Computed values

| Crystal | Space group | Method | Result |
|---|---|---|---|
| LaCF | C2/m | r2SCAN | interband ε2 at 0.5 eV 7.1; interband ε2 at 0.75 eV 3.1; interband ε2 at 1 eV 1.6; interband ε2 at 1.25 eV 1.1; interband ε2 at 1.5 eV 1.2; interband ε2 at 2 eV 2.3 |
| Sc8Ru2Au | Imm2, orthorhombic | r2SCAN | interband ε2 at 0.5 eV 46; interband ε2 at 0.75 eV 24; interband ε2 at 1 eV 17; interband ε2 at 1.25 eV 24; interband ε2 at 1.5 eV 28; interband ε2 at 2 eV 20 |
| LaOsSi | P4/nmm, tetragonal | r2SCAN | interband ε2 at 3 eV 12; interband ε2 at 5 eV 11 |
| Ta14WRu | Cmmm | r2SCAN | interband ε2 at 3 eV 16; interband ε2 at 5 eV 14 |
| Ag2Au2Zn3 | C2/m, monoclinic | r2SCAN | interband ε2 at 3 eV 5.6; interband ε2 at 5 eV 3.8 |
| Sr2Rh3Ga5 | Ibam | r2SCAN | interband ε2 at 0.5 eV 72; interband ε2 at 0.75 eV 48; interband ε2 at 1 eV 37; interband ε2 at 1.25 eV 28; interband ε2 at 1.5 eV 23; interband ε2 at 2 eV 14 |
| YRu2IrC | P4/mmm, tetragonal | r2SCAN | interband ε2 at 3 eV 18; interband ε2 at 5 eV 12 |
| CaPdAuGa2 | P4/nmm, tetragonal | r2SCAN | interband ε2 at 0.5 eV 62; interband ε2 at 0.75 eV 67; interband ε2 at 1 eV 46; interband ε2 at 1.25 eV 31; interband ε2 at 1.5 eV 26; interband ε2 at 2 eV 16 |